DFT results

Cl at a subsurface interstitial site of the Al/Co-terminated CoAl(110) surface, most stable subsurface site at depths of 2.15 to 4.3 Å, 1.5 Cl per nm² by rev-vdW-DF2 (remark: magnetic, but relaxed without spin) → height of Cl above the clean surface's top atoms -3.00 Å, distance from Cl to the nearest Co 2.01 Å, distance from Cl to the nearest Al 2.15 Å, Bader charge of Cl -1.19 e
subsurface Cl_i at the Al-terminated γ-TiAl(110) surface, indices of the four-atom cell, 1.5 Cl atoms/nm², most stable site up to 2.15 Å deep by rev-vdW-DF2 (remark: metastable, as a structure with a displaced host atom lies lower) → height of Cl above the clean surface's top atoms -2.61 Å, distance from Cl to the nearest Al 2.20 Å, distance from Cl to the nearest Ti 2.33 Å, Bader charge of Cl -1.29 e
chlorine interstitial in the subsurface region of Mo(111), most stable subsurface site at depths of 2.15 to 4.3 Å, 1.9 Cl per nm² by rev-vdW-DF2 → height of Cl above the clean surface's top atoms -4.45 Å, distance from Cl to the nearest Mo 2.19 Å, Bader charge of Cl -0.91 e